Relaxed structures from a DFT study of the reaction OH* + N2H4 → NHNH2* + H2O (surface group's replacement) on hydroxylated β-Ga2O3(010), with 5.8 terminal OH and 5.8 bridging OH per nm²

They can include metastable forms and reference structures, such as a clean host or a free molecule. Learned potentials proposed many of the starting structures, and made any amorphous part.

A slab (Ga48H36N2O88), relaxed in r2SCAN+rVV10 with the first 64 atoms held:
174
Lattice="11.595 0 0 -2.9132 11.8541 0 0 0 25" pbc="T T F"
H 0.086 2.013 6
H 5.876 2.017 6.003
H 3.481 5.823 6.08
H 9.279 5.826 6.08
H 0.776 6.104 6.14
H 6.575 6.106 6.142
H 3.143 9.469 6.338
H 8.938 9.467 6.337
O 2.661 6.245 6.365
O 8.458 6.245 6.366
O -0.102 5.953 6.536
O 5.697 5.956 6.538
O 2.764 10.25 6.752
O 8.56 10.249 6.75
O -0.211 1.915 6.909
O 5.583 1.913 6.912
H -0.789 7.461 7.335
H 5.008 7.463 7.335
H 4.661 0.448 7.402
H 10.461 0.448 7.402
H -1.98 11.414 7.382
H 3.818 11.414 7.382
H 4.384 3.201 7.571
H 10.173 3.206 7.567
Ga 0.117 4.928 8.009
Ga 5.914 4.929 8.009
Ga 2.827 6.977 7.999
Ga 8.624 6.977 8
O 1.466 0.061 8.066
O 7.263 0.061 8.067
O -1.32 7.886 8.054
O 4.477 7.888 8.054
O 1.3 11.826 8.139
O 7.098 11.827 8.137
O 1.547 3.789 8.156
O 7.344 3.789 8.156
O 4.306 3.982 8.152
O 10.102 3.982 8.155
O 1.374 8.075 8.207
O 7.172 8.075 8.207
Ga 1.709 9.922 8.244
Ga 7.506 9.922 8.243
Ga 1.116 1.959 8.26
Ga 6.912 1.959 8.261
Ga 2.921 4.041 9.534
Ga 8.717 4.042 9.535
Ga 4.236 1.048 9.645
Ga 10.034 1.049 9.644
O 2.686 2.036 9.598
O 8.483 2.036 9.598
O 0.06 5.902 9.586
O 5.857 5.903 9.587
O 2.857 5.961 9.554
O 8.654 5.961 9.555
Ga -0.029 7.827 9.558
Ga 5.768 7.827 9.558
O 0.17 9.835 9.603
O 5.967 9.835 9.604
Ga -1.381 10.825 9.586
Ga 4.416 10.825 9.586
O 2.834 9.941 9.747
O 8.632 9.941 9.747
O 0.026 1.931 9.768
O 5.823 1.93 9.769
O 9.95 3.977 11.046
O -1.289 7.884 11.041
O 1.543 3.85 11.136
O 7.339 3.855 11.126
O 4.15 3.984 11.052
Ga -0.034 4.839 11.069
Ga 5.76 4.851 11.084
Ga 2.906 6.999 11.077
Ga 8.695 7.012 11.065
O 4.516 7.871 11.061
O 1.333 8.011 11.139
O 7.127 8.011 11.144
O 4.278 0.043 11.184
O 10.069 0.044 11.182
Ga 1.328 1.871 11.219
Ga 7.125 1.876 11.21
Ga 1.55 9.987 11.209
Ga 7.344 9.983 11.213
O -1.402 11.814 11.157
O 4.389 11.819 11.151
O 8.567 2.066 12.645
Ga 2.987 4.045 12.572
Ga 8.775 4.054 12.551
O 0.051 5.901 12.573
O 5.85 5.887 12.602
O 2.823 5.965 12.601
O 8.626 5.968 12.583
Ga -0.117 7.816 12.563
Ga 5.671 7.807 12.617
O 0.09 9.802 12.647
O 5.889 9.8 12.64
Ga 4.346 1.069 12.717
Ga 10.147 1.07 12.715
O 0.169 1.921 12.741
O 5.951 1.95 12.73
O 2.768 2.056 12.65
O 2.71 9.927 12.744
Ga -1.485 10.811 12.711
Ga 4.321 10.803 12.693
O 8.499 9.943 12.752
O 4.271 3.965 14.021
O 10.079 4.003 13.998
O -1.404 7.853 14.023
Ga 0.076 4.886 14.088
Ga 5.843 4.879 14.134
Ga 2.844 6.98 14.141
Ga 8.6 6.976 14.113
O 4.443 7.835 14.093
O 4.277 0.036 14.239
O 10.061 0.044 14.236
Ga 7.2 1.913 14.211
O 1.617 3.889 14.177
O 7.429 3.92 14.153
O 1.261 7.954 14.167
O 7.056 7.955 14.174
Ga 1.434 9.959 14.217
Ga 7.205 9.962 14.226
O 4.351 11.847 14.217
Ga 1.418 1.893 14.252
O -1.433 11.827 14.263
Ga 3.172 4.007 15.548
Ga 8.971 3.993 15.493
Ga -0.277 7.855 15.523
O 2.804 2.149 15.624
O 8.559 2.16 15.616
O 2.79 5.888 15.64
O 0.06 5.951 15.605
O 0.043 9.706 15.583
O 5.8 9.752 15.561
O 0.037 1.948 15.67
O 5.883 1.981 15.724
O 5.802 5.855 15.69
O 8.626 5.899 15.667
Ga 5.563 7.835 15.711
Ga 4.244 1.042 15.793
Ga 10.002 1.041 15.786
O 2.713 9.922 15.768
O 8.501 9.96 15.764
Ga -1.407 10.802 15.807
Ga 4.366 10.831 15.763
H -0.042 2.747 16.223
H -0.373 5.473 16.348
H 3.294 6.406 16.346
H 9.182 6.357 16.345
H 6.452 1.624 16.438
H 5.264 5.343 16.362
H 2.163 10.391 16.447
H 7.971 10.441 16.445
H 3.503 8.381 16.838
O 10.275 4.045 16.863
H 7.883 8.157 16.938
O -1.363 7.593 17.011
O 4.144 7.668 16.955
O 4.212 4.264 17.062
N 6.963 7.838 17.243
O 4.432 0.01 17.276
O 10.115 0.02 17.282
O 4.379 11.84 17.284
H 4.616 3.467 17.415
O -1.203 11.504 17.453
H 7.101 6.889 17.581
H -1.416 8.316 17.641
H 0.626 11.712 17.644
H 0.969 0.202 17.726
H 6.308 11.825 17.661
H 9.98 3.929 17.769
H 3.536 11.745 17.752
H 6.673 9.611 18.074
N 6.601 8.649 18.401
H 5.597 8.489 18.495

A slab (Ga48H36N2O88), relaxed in r2SCAN+rVV10 with the first 64 atoms held:
174
Lattice="11.595 0 0 -2.9132 11.8541 0 0 0 25" pbc="T T F"
H 0.086 2.013 6
H 5.876 2.017 6.003
H 3.481 5.823 6.08
H 9.279 5.826 6.08
H 0.776 6.104 6.14
H 6.575 6.106 6.142
H 3.143 9.469 6.338
H 8.938 9.467 6.337
O 2.661 6.245 6.365
O 8.458 6.245 6.366
O -0.102 5.953 6.536
O 5.697 5.956 6.538
O 2.764 10.25 6.752
O 8.56 10.249 6.75
O -0.211 1.915 6.909
O 5.583 1.913 6.912
H -0.789 7.461 7.335
H 5.008 7.463 7.335
H 4.661 0.448 7.402
H 10.461 0.448 7.402
H -1.98 11.414 7.382
H 3.818 11.414 7.382
H 4.384 3.201 7.571
H 10.173 3.206 7.567
Ga 0.117 4.928 8.009
Ga 5.914 4.929 8.009
Ga 2.827 6.977 7.999
Ga 8.624 6.977 8
O 1.466 0.061 8.066
O 7.263 0.061 8.067
O -1.32 7.886 8.054
O 4.477 7.888 8.054
O 1.3 11.826 8.139
O 7.098 11.827 8.137
O 1.547 3.789 8.156
O 7.344 3.789 8.156
O 4.306 3.982 8.152
O 10.102 3.982 8.155
O 1.374 8.075 8.207
O 7.172 8.075 8.207
Ga 1.709 9.922 8.244
Ga 7.506 9.922 8.243
Ga 1.116 1.959 8.26
Ga 6.912 1.959 8.261
Ga 2.921 4.041 9.534
Ga 8.717 4.042 9.535
Ga 4.236 1.048 9.645
Ga 10.034 1.049 9.644
O 2.686 2.036 9.598
O 8.483 2.036 9.598
O 0.06 5.902 9.586
O 5.857 5.903 9.587
O 2.857 5.961 9.554
O 8.654 5.961 9.555
Ga -0.029 7.827 9.558
Ga 5.768 7.827 9.558
O 0.17 9.835 9.603
O 5.967 9.835 9.604
Ga -1.381 10.825 9.586
Ga 4.416 10.825 9.586
O 2.834 9.941 9.747
O 8.632 9.941 9.747
O 0.026 1.931 9.768
O 5.823 1.93 9.769
O 4.151 3.977 11.046
O 9.947 3.979 11.046
O -1.29 7.881 11.038
O 1.542 3.846 11.129
O 7.339 3.851 11.131
Ga -0.035 4.834 11.065
Ga 5.761 4.841 11.072
Ga 2.906 7.002 11.074
Ga 8.692 7.011 11.068
O 4.511 7.88 11.054
O 1.336 8.013 11.139
O 7.124 8.014 11.142
O 4.278 0.046 11.188
O 10.066 0.049 11.189
Ga 1.329 1.866 11.216
Ga 7.128 1.87 11.218
Ga 1.552 9.991 11.213
Ga 7.341 9.989 11.21
O -1.399 11.811 11.156
O 4.391 11.814 11.158
Ga 2.98 4.043 12.557
Ga 8.775 4.053 12.555
O 0.063 5.899 12.564
O 5.844 5.897 12.576
O 2.825 5.962 12.594
O 8.614 5.97 12.589
Ga -0.113 7.812 12.556
Ga 5.667 7.816 12.603
O 0.093 9.795 12.649
Ga 4.351 1.07 12.726
Ga 10.142 1.062 12.737
O 0.163 1.919 12.733
O 5.964 1.936 12.737
O 2.771 2.057 12.653
O 8.568 2.066 12.659
O 5.886 9.804 12.653
O 8.497 9.94 12.736
Ga -1.483 10.802 12.706
Ga 4.32 10.814 12.715
O 2.711 9.935 12.751
O 4.282 3.989 14.003
O 10.08 4.019 13.995
O -1.381 7.819 14.013
Ga 0.077 4.895 14.085
Ga 5.857 4.901 14.101
Ga 2.833 6.954 14.145
Ga 8.603 6.989 14.12
O 4.424 7.827 14.079
O 4.267 0.035 14.246
Ga 1.397 1.891 14.242
Ga 7.198 1.908 14.248
O 1.622 3.898 14.155
O 7.426 3.928 14.172
O 1.27 7.945 14.176
O 7.032 7.932 14.171
Ga 1.445 9.96 14.229
Ga 7.222 9.961 14.23
O 10.065 0.035 14.267
O -1.439 11.825 14.254
O 4.344 11.843 14.257
Ga 3.179 3.984 15.504
Ga 8.99 3.99 15.498
Ga -0.268 7.859 15.52
O 0.012 1.97 15.626
O 5.806 1.966 15.645
O 2.756 2.154 15.632
O 8.563 2.166 15.617
O 0.087 5.946 15.613
O 0.057 9.708 15.585
O 5.815 9.738 15.575
O 8.616 9.791 15.588
O 2.818 5.854 15.661
O 5.838 5.886 15.669
O 8.658 5.913 15.682
Ga 5.544 7.848 15.662
Ga 4.193 1.031 15.805
Ga 10.002 1.026 15.831
O 2.723 9.922 15.773
Ga -1.417 10.79 15.787
Ga 4.378 10.833 15.808
H 5.754 2.735 16.238
H -0.045 2.757 16.195
H 5.331 5.365 16.342
H 3.336 6.411 16.341
H 9.281 6.362 16.313
H -0.333 5.47 16.364
H 8.224 9.59 16.484
H 2.176 10.371 16.465
O 4.466 4.014 16.905
O 10.281 4.06 16.877
O 4.148 7.61 16.942
H 3.519 8.343 16.911
O -1.305 7.56 17.041
H 7.64 7.137 17.166
O 4.381 0.008 17.285
O 10.127 0.237 17.439
N 6.861 7.76 17.361
H -1.573 8.366 17.493
O -1.339 11.45 17.459
O 4.511 11.548 17.46
H 0.739 0.013 17.71
H 6.579 0.066 17.745
H 10.005 3.754 17.745
H 6.636 9.716 17.706
H 0.587 11.696 17.666
H 9.212 0.14 17.762
H 4.119 3.939 17.797
N 7.363 9.014 17.833
H 6.229 7.321 18.027
H 7.619 8.967 18.814

A slab (Ga48H36N2O88), relaxed in r2SCAN+rVV10 with the first 64 atoms held:
174
Lattice="11.595 0 0 -2.9132 11.8541 0 0 0 25" pbc="T T F"
H 0.086 2.013 6
H 5.876 2.017 6.003
H 3.481 5.823 6.08
H 9.279 5.826 6.08
H 0.776 6.104 6.14
H 6.575 6.106 6.142
H 3.143 9.469 6.338
H 8.938 9.467 6.337
O 2.661 6.245 6.365
O 8.458 6.245 6.366
O -0.102 5.953 6.536
O 5.697 5.956 6.538
O 2.764 10.25 6.752
O 8.56 10.249 6.75
O -0.211 1.915 6.909
O 5.583 1.913 6.912
H -0.789 7.461 7.335
H 5.008 7.463 7.335
H 4.661 0.448 7.402
H 10.461 0.448 7.402
H -1.98 11.414 7.382
H 3.818 11.414 7.382
H 4.384 3.201 7.571
H 10.173 3.206 7.567
Ga 0.117 4.928 8.009
Ga 5.914 4.929 8.009
Ga 2.827 6.977 7.999
Ga 8.624 6.977 8
O 1.466 0.061 8.066
O 7.263 0.061 8.067
O -1.32 7.886 8.054
O 4.477 7.888 8.054
O 1.3 11.826 8.139
O 7.098 11.827 8.137
O 1.547 3.789 8.156
O 7.344 3.789 8.156
O 4.306 3.982 8.152
O 10.102 3.982 8.155
O 1.374 8.075 8.207
O 7.172 8.075 8.207
Ga 1.709 9.922 8.244
Ga 7.506 9.922 8.243
Ga 1.116 1.959 8.26
Ga 6.912 1.959 8.261
Ga 2.921 4.041 9.534
Ga 8.717 4.042 9.535
Ga 4.236 1.048 9.645
Ga 10.034 1.049 9.644
O 2.686 2.036 9.598
O 8.483 2.036 9.598
O 0.06 5.902 9.586
O 5.857 5.903 9.587
O 2.857 5.961 9.554
O 8.654 5.961 9.555
Ga -0.029 7.827 9.558
Ga 5.768 7.827 9.558
O 0.17 9.835 9.603
O 5.967 9.835 9.604
Ga -1.381 10.825 9.586
Ga 4.416 10.825 9.586
O 2.834 9.941 9.747
O 8.632 9.941 9.747
O 0.026 1.931 9.768
O 5.823 1.93 9.769
O 4.149 3.981 11.048
O 9.949 3.976 11.046
O -1.29 7.881 11.041
O 1.541 3.85 11.132
O 7.339 3.851 11.128
Ga -0.036 4.839 11.068
Ga 5.761 4.842 11.071
Ga 2.905 7 11.078
Ga 8.693 7.01 11.067
O 4.511 7.876 11.056
O 1.334 8.012 11.141
O 7.126 8.013 11.142
O 4.277 0.044 11.187
O 10.069 0.046 11.183
Ga 1.33 1.868 11.217
Ga 7.125 1.87 11.217
Ga 1.553 9.99 11.214
Ga 7.343 9.986 11.21
O -1.4 11.812 11.157
O 4.39 11.814 11.157
Ga 2.978 4.044 12.56
Ga 8.776 4.045 12.554
O 0.05 5.903 12.571
O 5.852 5.897 12.575
O 2.822 5.964 12.601
O 8.623 5.961 12.584
Ga -0.117 7.817 12.562
Ga 5.664 7.815 12.608
O 5.885 9.802 12.64
Ga 4.349 1.068 12.726
Ga 10.143 1.07 12.719
O 0.167 1.922 12.736
O 5.959 1.937 12.732
O 2.77 2.057 12.654
O 8.565 2.065 12.653
O 0.093 9.796 12.652
O 8.502 9.943 12.745
Ga -1.48 10.809 12.711
Ga 4.319 10.813 12.712
O 2.712 9.929 12.752
O 4.279 3.985 14
O 10.082 4.003 13.999
O -1.399 7.847 14.023
Ga 0.075 4.891 14.087
Ga 5.857 4.892 14.093
Ga 8.605 6.973 14.113
O 4.44 7.817 14.093
O 4.262 0.031 14.246
O 10.052 0.043 14.237
Ga 7.19 1.905 14.246
O 1.62 3.898 14.162
O 7.425 3.913 14.166
Ga 2.844 6.958 14.155
O 1.269 7.941 14.183
O 7.06 7.952 14.166
Ga 1.445 9.956 14.233
Ga 7.213 9.964 14.217
O 4.334 11.845 14.25
Ga 1.398 1.895 14.25
O -1.439 11.828 14.262
Ga 3.194 3.987 15.513
Ga 8.982 3.985 15.499
Ga -0.276 7.848 15.524
O 5.801 9.738 15.537
O 5.809 1.969 15.643
O 2.76 2.156 15.636
O 8.56 2.159 15.631
O 0.071 5.944 15.616
O 5.853 5.897 15.634
O 0.041 9.699 15.583
O 0.011 1.961 15.651
O 2.822 5.855 15.673
O 8.644 5.888 15.654
Ga 5.593 7.841 15.682
O 8.504 9.938 15.742
Ga 4.198 1.03 15.805
Ga 9.991 1.026 15.801
O 2.715 9.918 15.779
Ga -1.414 10.79 15.797
Ga 4.371 10.824 15.796
H -0.053 2.746 16.225
H 5.734 2.751 16.221
H -0.38 5.46 16.346
H 3.362 6.397 16.345
H 5.446 5.381 16.368
H 9.172 6.332 16.355
H 7.983 10.434 16.425
H 2.178 10.386 16.47
O 4.497 4.004 16.894
O 10.28 4.054 16.878
O -1.348 7.608 17.034
O 4.196 7.586 16.963
H 7.936 7.863 17.029
H 3.584 8.333 16.968
O 4.411 0.004 17.279
N 6.96 7.951 17.306
O 7.281 11.842 17.274
O 4.56 11.557 17.433
O -1.249 11.476 17.458
H -1.412 8.392 17.587
H 6.827 8.906 17.639
H 6.387 11.715 17.646
H 0.871 0.1 17.727
H 6.664 0.139 17.725
H 0.615 11.69 17.657
H 4.182 3.88 17.792
H 9.95 3.99 17.778
N 6.676 6.967 18.317
H 5.661 6.978 18.405
H 7.067 7.282 19.2

A slab (Ga48H36N2O88), relaxed in r2SCAN+rVV10 with the first 64 atoms held:
174
Lattice="11.595 0 0 -2.9132 11.8541 0 0 0 25" pbc="T T F"
H 0.086 2.013 6
H 5.876 2.017 6.003
H 3.481 5.823 6.08
H 9.279 5.826 6.08
H 0.776 6.104 6.14
H 6.575 6.106 6.142
H 3.143 9.469 6.338
H 8.938 9.467 6.337
O 2.661 6.245 6.366
O 8.458 6.245 6.366
O -0.102 5.953 6.536
O 5.697 5.956 6.538
O 2.764 10.25 6.752
O 8.56 10.249 6.75
O -0.211 1.915 6.909
O 5.583 1.913 6.912
H -0.789 7.461 7.334
H 5.008 7.463 7.335
H 4.661 0.448 7.402
H 10.461 0.448 7.402
H -1.98 11.414 7.382
H 3.818 11.414 7.382
H 4.384 3.201 7.571
H 10.173 3.206 7.567
Ga 0.117 4.928 8.009
Ga 5.914 4.929 8.009
Ga 2.827 6.977 7.999
Ga 8.624 6.977 8
O 1.466 0.061 8.066
O 7.262 0.062 8.067
O -1.32 7.886 8.054
O 4.476 7.888 8.054
O 1.3 11.826 8.138
O 7.098 11.827 8.137
O 1.547 3.789 8.156
O 7.344 3.789 8.156
O 4.306 3.982 8.152
O 10.102 3.982 8.155
O 1.374 8.075 8.206
O 7.172 8.075 8.206
Ga 1.709 9.922 8.244
Ga 7.506 9.922 8.244
Ga 1.116 1.959 8.26
Ga 6.912 1.959 8.261
Ga 2.921 4.041 9.534
Ga 8.717 4.042 9.535
Ga 4.236 1.048 9.644
Ga 10.034 1.049 9.644
O 2.686 2.036 9.598
O 8.483 2.036 9.598
O 0.06 5.902 9.586
O 5.857 5.903 9.587
O 2.857 5.961 9.554
O 8.654 5.961 9.554
Ga -0.03 7.827 9.558
Ga 5.768 7.827 9.558
O 0.17 9.834 9.603
O 5.967 9.835 9.604
Ga -1.381 10.825 9.586
Ga 4.416 10.825 9.586
O 2.834 9.941 9.747
O 8.632 9.941 9.747
O 0.026 1.931 9.768
O 5.823 1.93 9.769
O -1.29 7.877 11.041
O 4.502 7.883 11.039
O 1.541 3.851 11.135
O 7.341 3.853 11.136
O 4.148 3.98 11.054
O 9.941 3.989 11.067
Ga -0.039 4.844 11.08
Ga 5.764 4.837 11.071
Ga 2.897 7.003 11.068
Ga 8.697 7 11.073
O 1.328 8.01 11.139
O 7.127 8.008 11.135
O 4.397 11.82 11.147
O 4.275 0.049 11.188
O 10.076 0.043 11.183
Ga 1.326 1.875 11.222
Ga 7.13 1.88 11.214
Ga 1.543 9.992 11.208
Ga 7.351 9.986 11.21
O -1.405 11.818 11.156
O 8.578 2.058 12.642
Ga 2.979 4.044 12.57
Ga 8.789 4.055 12.608
O 0.038 5.892 12.594
O 5.834 5.898 12.578
O 2.816 5.96 12.586
O 8.606 5.976 12.599
Ga -0.124 7.815 12.567
Ga 5.673 7.812 12.56
O 0.095 9.81 12.64
O 5.896 9.789 12.641
Ga 4.351 1.065 12.73
Ga 10.156 1.065 12.719
O 0.168 1.938 12.747
O 5.965 1.931 12.741
O 2.774 2.064 12.66
O 2.708 9.937 12.736
O 8.515 9.919 12.737
Ga -1.479 10.812 12.708
Ga 4.325 10.794 12.68
O 4.281 3.998 14.027
O -1.402 7.883 14.02
O 4.383 7.859 14.016
O 10.019 4.028 14.09
Ga 0.029 4.873 14.121
Ga 5.873 4.877 14.093
Ga 2.793 6.972 14.115
Ga 8.616 6.981 14.135
O 1.247 7.962 14.149
O 10.094 0.005 14.221
Ga 7.244 1.891 14.21
O 1.618 3.914 14.189
O 7.422 3.903 14.164
O 7.037 7.949 14.173
Ga 7.252 9.946 14.225
Ga 1.444 9.969 14.218
O 4.388 11.811 14.215
O 4.28 0.044 14.26
Ga 1.419 1.905 14.264
O -1.431 11.833 14.256
Ga 3.183 4.016 15.535
Ga 5.501 7.847 15.52
Ga -0.28 7.86 15.529
O 8.613 2.09 15.578
O 2.822 2.169 15.621
O 5.883 5.933 15.631
O 0.107 5.97 15.618
O 0.066 9.71 15.584
O 5.841 9.703 15.614
O 5.926 1.938 15.716
O 0.064 1.954 15.674
Ga 8.885 4.006 15.673
O 2.833 5.926 15.655
O 8.689 5.983 15.688
O 2.756 9.885 15.749
O 8.553 9.893 15.735
Ga 10.06 1.006 15.773
Ga 4.258 1.063 15.821
Ga -1.387 10.805 15.796
Ga 4.395 10.812 15.76
H -0.12 2.79 16.17
H -0.342 5.476 16.347
H 5.316 5.475 16.304
H 3.374 6.431 16.329
H 6.473 1.51 16.409
H 9.229 6.497 16.355
H 2.202 10.326 16.439
H 8.021 10.299 16.459
O 10.414 4.013 16.835
H 6.535 3.819 16.96
O 4.376 4.159 16.988
O 4.437 7.531 17.02
O -1.295 7.575 17.058
O 4.456 -0.001 17.281
N 7.496 4.011 17.26
H 3.961 8.31 17.323
O 4.375 11.84 17.277
O 7.304 11.84 17.264
O -1.2 11.519 17.437
H -1.655 8.372 17.457
H 0.943 0.181 17.702
H 10.158 3.846 17.75
H 7.51 4.948 17.651
H 0.654 11.696 17.653
H 3.516 11.729 17.717
H 6.435 11.681 17.66
H 8.059 2.194 17.806
H 3.961 4.497 17.787
N 7.926 3.086 18.281
H 7.165 2.954 18.942

A slab (Ga48H32O88), relaxed in r2SCAN+rVV10 with the first 64 atoms held:
168
Lattice="11.595 0 0 -2.9132 11.8541 0 0 0 25" pbc="T T F"
H 0.086 2.013 6
H 5.876 2.017 6.003
H 3.481 5.823 6.08
H 9.279 5.826 6.08
H 0.776 6.104 6.14
H 6.575 6.106 6.142
H 3.143 9.469 6.338
H 8.938 9.467 6.337
O 2.661 6.245 6.366
O 8.458 6.245 6.366
O -0.102 5.953 6.536
O 5.697 5.956 6.538
O 2.764 10.25 6.752
O 8.56 10.249 6.75
O -0.211 1.915 6.909
O 5.583 1.913 6.912
H -0.789 7.461 7.334
H 5.008 7.463 7.335
H 4.661 0.448 7.402
H 10.461 0.448 7.402
H -1.98 11.414 7.382
H 3.818 11.414 7.382
H 4.384 3.201 7.571
H 10.173 3.206 7.567
Ga 0.117 4.928 8.009
Ga 5.914 4.929 8.009
Ga 2.827 6.977 7.999
Ga 8.624 6.977 8
O 1.466 0.061 8.066
O 7.262 0.062 8.067
O -1.32 7.886 8.054
O 4.476 7.888 8.054
O 1.3 11.826 8.138
O 7.098 11.827 8.137
O 1.547 3.789 8.156
O 7.344 3.789 8.156
O 4.306 3.982 8.152
O 10.102 3.982 8.155
O 1.374 8.075 8.206
O 7.172 8.075 8.206
Ga 1.709 9.922 8.244
Ga 7.506 9.922 8.244
Ga 1.116 1.959 8.26
Ga 6.912 1.959 8.261
Ga 2.921 4.041 9.534
Ga 8.717 4.042 9.535
Ga 4.236 1.048 9.644
Ga 10.034 1.049 9.644
O 2.686 2.036 9.598
O 8.483 2.036 9.598
O 0.06 5.902 9.586
O 5.857 5.903 9.587
O 2.857 5.961 9.554
O 8.654 5.961 9.554
Ga -0.03 7.827 9.558
Ga 5.768 7.827 9.558
O 0.17 9.834 9.603
O 5.967 9.835 9.604
Ga -1.381 10.825 9.586
Ga 4.416 10.825 9.586
O 2.834 9.941 9.747
O 8.632 9.941 9.747
O 0.026 1.931 9.768
O 5.823 1.93 9.769
O 9.949 3.979 11.047
O -1.292 7.885 11.038
O 4.507 7.877 11.043
O 1.543 3.849 11.135
O 7.34 3.848 11.13
O 4.151 3.982 11.052
Ga -0.033 4.839 11.07
Ga 5.763 4.844 11.077
Ga 2.897 7.003 11.07
Ga 8.698 7.005 11.07
O 1.33 8.016 11.138
O 7.129 8.011 11.141
O 4.276 0.049 11.188
O 10.074 0.046 11.188
Ga 1.33 1.871 11.221
Ga 7.127 1.87 11.213
Ga 1.547 9.992 11.211
Ga 7.347 9.99 11.216
O -1.404 11.815 11.156
O 4.396 11.814 11.154
Ga 2.989 4.044 12.573
Ga 8.782 4.048 12.558
O 0.046 5.905 12.57
O 5.846 5.893 12.589
O 2.814 5.962 12.588
O 8.617 5.965 12.588
Ga -0.128 7.824 12.565
Ga 5.673 7.81 12.57
O 0.088 9.81 12.647
O 5.893 9.792 12.648
Ga 4.351 1.062 12.732
Ga 10.158 1.061 12.732
O 0.176 1.922 12.746
O 5.966 1.929 12.74
O 2.777 2.062 12.656
O 8.578 2.055 12.651
O 2.703 9.942 12.745
Ga -1.483 10.817 12.714
Ga 4.323 10.798 12.7
O 8.501 9.942 12.753
O 4.286 4 14.023
O 10.093 4.002 13.999
O -1.423 7.857 14.013
O 4.383 7.854 14.018
O 7.45 3.912 14.147
Ga 0.082 4.894 14.088
Ga 5.879 4.873 14.114
Ga 2.791 6.977 14.12
Ga 8.594 6.958 14.134
O 1.232 7.957 14.15
Ga 7.227 1.887 14.219
O 1.635 3.911 14.178
O 7.038 7.942 14.179
Ga 1.435 9.971 14.229
Ga 7.239 9.958 14.244
O 4.384 11.817 14.24
O 4.277 0.049 14.266
O 10.066 0.034 14.257
Ga 1.423 1.901 14.26
O -1.432 11.833 14.262
Ga 3.205 4.017 15.546
Ga 8.999 3.998 15.506
Ga 5.491 7.835 15.536
Ga -0.31 7.857 15.524
O 5.873 2.007 15.648
O 2.804 2.17 15.621
O 8.571 2.165 15.633
O 5.879 5.927 15.639
O 0.088 5.96 15.607
O 0.041 9.701 15.587
O 5.833 9.691 15.598
O 0.033 1.96 15.656
O 2.821 5.926 15.654
O 8.645 5.888 15.67
O 2.739 9.884 15.738
Ga 10.008 1.032 15.817
Ga 4.247 1.07 15.827
O 8.538 9.913 15.756
Ga -1.399 10.817 15.812
Ga 4.386 10.801 15.789
H -0.035 2.747 16.227
H 5.388 5.434 16.349
H -0.368 5.474 16.334
H 3.359 6.43 16.333
H 9.178 6.4 16.352
H 2.2 10.315 16.444
H 6.375 1.971 16.474
H 8.002 10.331 16.473
O 10.318 4.04 16.863
O 4.368 4.147 16.995
O -1.384 7.529 17.006
O 4.418 7.529 17.022
O 4.478 0.017 17.282
O 10.196 -0.001 17.285
H -1.809 8.308 17.376
H 3.999 8.316 17.38
O -1.198 11.554 17.439
O 4.461 11.688 17.361
H 0.923 0.169 17.726
H 0.689 11.726 17.684
H 6.412 11.715 17.694
H 3.573 11.773 17.738
H 10.013 4.019 17.774
H 3.964 4.485 17.799
